Simulation summary

Task: estimate the optB88-vdW result for fluorite CdF2 [Fm-3m].
Answer: formation energy -2.41 eV per atom
When CdF2 (Fm-3m) is measured, the formation enthalpy is -690 kJ/mol (298 K).

Q: What does RPA@r2SCAN give for WGaAl2 [I4/mmm]?
A: The formation energy is -0.06 eV per atom.

Q: What does GAM give for In4AlAsN2Sb2 [Cm] (remark: doubtful: it includes the strain energy of another functional's geometry)?
A: The formation energy is 0.33 eV per atom.

Q: What does DFT (LDA) give for MgCd2SnO4 [R3m] (remark: doubtful: it includes the strain energy of another functional's geometry)?
A: The formation energy is -1.38 eV per atom.

Task: estimate the vdW-DF2 result for NbVN2 [P-6].
Answer: formation energy -1.05 eV per atom

Task: estimate the DFT-r2SCAN result for Ca2Al2Se5 [P-3m1] (remark: doubtful: it includes the strain energy of another functional's geometry).
Answer: formation energy -1.53 eV per atom

Task: estimate the DFT-PBEsol result for Au3PSSe3 [Cm].
Answer: formation energy 0.05 eV per atom

Q: What does DFT-HSE06 give for VIr2Zn [P4/mmm]?
A: The formation energy is -0.51 eV per atom.

Q: What does SevenNet-0 (machine-learned potential) give for Pb6HfO8 [Fm-3m]?
A: The formation energy is -1.47 eV per atom.

Task: estimate the DFT-HSE06 result for Sn3GeSi2 [P-1].
Answer: formation energy 0.11 eV per atom

Task: estimate the AM05 result for InAl3BiAs3 [Pm] (remark: doubtful: it includes the strain energy of another functional's geometry).
Answer: formation energy -0.19 eV per atom

Q: What does DFT-PBEsol give for V2MoCu [Fm-3m]?
A: The formation energy is 0.11 eV per atom.

Q: What does DFT-r2SCAN give for Zr2NbIr [Ama2]?
A: The formation energy is -0.47 eV per atom.

Task: estimate the RPA@r2SCAN result for Mn2AlGe [I4mm].
Answer: formation energy -0.18 eV per atom

Task: estimate the MACE-MPA-0 (machine-learned potential) result for Cs3BO3 [P6_3/m].
Answer: formation energy -2.01 eV per atom

Q: What does PET-MAD-S 1.6 (machine-learned potential) give for AgHBrI [Pm]?
A: The formation energy is -0.30 eV per atom.

Q: What does optPBE-vdW give for CsAlTe2 [C2/c]?
A: The formation energy is -0.91 eV per atom.

Task: estimate the DFT-PBEsol result for SrLiO2 [P4/mmm].
Answer: formation energy -1.93 eV per atom

Task: estimate the BEEF-vdW result for In4Co [I4/mmm].
Answer: formation energy 0.16 eV per atom

Q: What does DFT (LDA) give for Sc2SbTe [P4/mmm]?
A: The formation energy is -1.19 eV per atom.

Q: What does AM05 give for CsInS2 [R-3m]?
A: The formation energy is -1.01 eV per atom.

Q: What does SCAN+rVV10 give for CdGe2I6 [C2/m]?
A: The formation energy is -0.67 eV per atom.

Q: What does DFT-PBEsol give for Ge3C [R3m]?
A: The formation energy is 0.56 eV per atom.

Q: What does DFT-r2SCAN give for Mg4S2SeTe [R3m]?
A: The formation energy is -1.42 eV per atom.